TaNbSi2C4 in P3m1 by DFT (PBEsol) => volume per atom 12.1 Å^3/atom